DFT results

Formula & Space group & System & Functional & Remark & ΔE_sub [eV] \\
\hline
SrLaFeSnO6 & Pc & Sb dopant on a Sn site, 1 of 4 replaced & PBEsol & not the ground state & 0.65 \\
CuCoNiO4 & Imma & N dopant on an O site (next to 1 Co, 1 Cu and 2 Ni), 1 of 16 replaced & PBEsol & - & 2.47 \\
HfZrTa2Ge2 & I4mm & W dopant on a Ta site, 1 of 10 replaced & mBEEF & doubtful: it includes the strain energy of another functional's geometry & 0.34 \\
HgZn3SeTe3 & P3m1 & Bi dopant on a Te site (next to 1 Hg and 3 Zn), 1 of 12 replaced & r²SCAN & - & 1.68 \\
Heusler NbRu2Al & - & Sn dopant on an Al site, 1 of 8 replaced & PET-OMAD-S (machine-learned potential) & - & 1.35 \\
LaPdCuZn & R3m & Al dopant on a Zn site, 1 of 8 replaced & HSE06 & - & -0.45 \\
Cs3ReO4 & I-42m & Ba dopant on a Cs site (site 1 of 2), 1 of 12 replaced & PBEsol & doubtful: two programs disagree under PBEsol & -0.07 \\
Ca3Sb2S4Te2 & R-3m & As dopant on a S site (next to 3 Ca and 3 Sb), 1 of 16 replaced & BEEF-vdW & - & 2.03 \\
Pt5ZnAs & P4/mmm & P dopant on an As site, 1 of 4 replaced & optB88-vdW & doubtful: it includes the strain energy of another functional's geometry & -0.58 \\
In5Ga3Te2Se6 & P1 & Pb dopant on an In site (site 1 of 5), 1 of 10 replaced & HSE06+D3(BJ) & doubtful: it includes the strain energy of another functional's geometry & 1.63 \\
Ba8Sr6Ir & R-3 & K dopant on a Ba site (12-fold site), 1 of 16 replaced & r²SCAN & - & 0.23 \\
chalcopyrite CuBS2 & - & Se dopant on a Cu site, 1 of 8 replaced & LDA & doubtful: it includes the strain energy of another functional's geometry & 4.03 \\